Simulation summary

Crystal, Space group, Theory, Remark, Result
MgZr₄O₉, No. 12, HSE06, -, calculated band gap 5.3 eV
PbSnTe₂, No. 123, HSE06, -, calculated least direct gap 0.28 eV
Mn5ZnGa4, P4/mmm, r2SCAN, the magnetic order is undecided, net magnetic moment 0.3 μB/atom
Sc₃MgCo₈, No. 160, r2SCAN, -, largest atomic moment 1.73 μB; magnetisation 0.71 T; size of the spin polarisation at Fermi level 59 %; lead of parallel spins over the best other order 68 meV per magnetic atom